According to r²SCAN+U, Sr3Mn2MoO9 (P-3m1) has a mean Bader basin volume (Sr) of 15.8 Å³, a mean Bader basin volume (Mn) of 7.5 Å³, a mean Bader basin volume (Mo) of 8.1 Å³ and a mean Bader basin volume (O) of 12.5 Å³.
According to DFT-r2SCAN, La2Ag3InAl4 (P-4m2) has a mean Bader basin volume (La) of 23.8 Å³, a mean Bader basin volume (Ag) of 28.7 Å³, a mean Bader basin volume (In) of 27.3 Å³ and a mean Bader basin volume (Al) of 14.4 Å³.
According to r²SCAN+U, triclinic Mn<sub>7</sub>F<sub>18</sub> (P-1) has a mean Bader basin volume (Mn) of 8.8 Å³ and a mean Bader basin volume (F) of 15.1 Å³.
At the DFT-r2SCAN level, monoclinic In<sub>2</sub>Mg<sub>3</sub>Ca (C2/m) shows a mean Bader basin volume (Ca) of 16.6 Å³, a mean Bader basin volume (Mg) of 11.2 Å³ and a mean Bader basin volume (In) of 50.2 Å³.